DFT results

According to PBE0, HfTiSn2S8 (space group C2/m) (remark: doubtful: it includes the strain energy of another functional's geometry) has an alloy formation enthalpy from the Imma parent compounds TiSnS$_{4}$ and HfSnS$_{4}$ of 2.493 meV per atom.